First-principles data

When W₂FePt₉ [P4/mmm, no. 123] is calculated with DFT (LDA), the magnetization M is 0.24 μB per atom.
We ran DFT-HSE06 on BeMn₃Te₄ [P4̄m2, no. 115] (remark: not the ground state) and found that its magnetization M is 1.87 μB per atom.
We ran DFT-PBEsol on MnFe5GeGa [Amm2] (+1.5% uniaxial strain along [010], other dimensions held) and found that its magnetization M is 1.44 μB per atom.
When Hf₃VRh₄ [I4/mmm, no. 139] (lattice parameters set to Nb₃VRh₄ values) is calculated with DFT-HSE06, the magnetization M is 0.36 μB per atom.
When RuNi5Cu2 [P-6m2] (at 10 GPa) is calculated with SOGGA, the magnetization M is 0.35 μB per atom.
We ran DFT-r2SCAN on C₁₂H₁₆Cl₂CuN₄O₂ [P1̄, no. 2] and found that its magnetization M is 0.03 μB per atom.
When Ti₅Ag₃ [P4/mmm, no. 123] is calculated with PBEsol+SOC, the magnetization M is 0.08 μB per atom.
We ran LAK on Cr₄MoN₃ [P6₃/mmc, no. 194] and found that its magnetization M is 0.00 μB per atom.
We ran revTPSS on Ti (titanium) [Fd3̄m, no. 227] and found that its magnetization M is 1.12 μB per atom.
When ZrNi₄Sb [F4̄3m, no. 216] ((001) biaxial strain, ε∥ = +2.4%, ε⊥ = 0) is calculated with HSE03, the magnetization M is 0.21 μB per atom.
When MnNi₂Sb [P4/mmm, no. 123] (lattice parameters set to MnNi₂As values) is calculated with DFT-r2SCAN, the magnetization M is 0.00 μB per atom. In experiments on unstrained MnNi2Sb (Fm-3m), the saturation moment per atom is 0.825 μB.
When Mg₅Ni₃O₈ [R3̄m, no. 166] (UUD spin structure) is calculated with PBEsol+SOC, the magnetization M is 0.12 μB per atom.
We ran DFT-r2SCAN on Cr₃Ir₇ [C2/m, no. 12] and found that its magnetization M is 0.54 μB per atom.
We ran DFT (LDA) on HfCrAl₆ [P4/mmm, no. 123] (spin spiral, turn angle 120°) and found that its magnetization M is 0.00 μB per atom.
We ran r²SCAN+rVV10 on TaMnSe₅ [P2₁/m, no. 11] (opposite spins on successive (010) layers) and found that its magnetization M is 0.00 μB per atom.
We ran DFT-PBEsol on Rh₃Ni₂ [R3̄m, no. 166] and found that its magnetization M is 0.24 μB per atom.
When stannite Ag₂CoSnS₄ is calculated with DFT-r2SCAN, the magnetization M is 0.38 μB per atom.
When CoNi₂ [P3̄m1, no. 164] is calculated with WC, the magnetization M is 1.00 μB per atom.
We ran DFT-PBEsol on Y3CoZn2 [P4/mmm] (at 2 GPa) and found that its magnetization M is 0.06 μB per atom.
We ran OFR2 on PbMoF₆ [P312, no. 149] and found that its magnetization M is 0.25 μB per atom.
When CuBr2 [Pa-3] is calculated with DFT (LDA) (remark: doubtful), the magnetization M is 0.00 μB per atom.
When TiFe₄In [F4̄3m, no. 216] (+2.4% equibiaxial strain in (111)) is calculated with WC (remark: doubtful), the magnetization M is 1.01 μB per atom.
When MnAl [Pm-3m] (-0.5% biaxial strain in the (110) plane) is calculated with r²SCAN-L, the magnetization M is 0.96 μB per atom.
We ran PBEsol+SOC on TiFe₂Al [P4/mmm, no. 123] (-0.75% equibiaxial strain in (100)) and found that its magnetization M is 0.13 μB per atom. In the lab, unstrained TiFe2Al (phase not stated) shows a saturation moment per atom of 0.0275 μB (4.2 K).